Compound, Space group, Method, Crystal density [g/cm³], ΔE vs. competing phases [meV per atom], Cohesive energy per atom [eV atom⁻¹], DOS(EF) [per eV per atom]
ScNi4Sn, F-43m, DFT-r2SCAN, 8.28, -19, 4.70, 0.72